Computed values

| compound | space group | system | functional | result |
|---|---|---|---|---|
| NiTcBr6 | P-31m | neutral Br interstitial, 24-atom simulation cell | MS-B86bl | net spin moment of the cell 2 μB |
| Na2CdBr4 | Cmmm | neutral vacant Na site, 28-atom simulation cell | PBEsol | net spin moment of the cell 0.999 μB; largest spin moment on one atom 0.089 μB |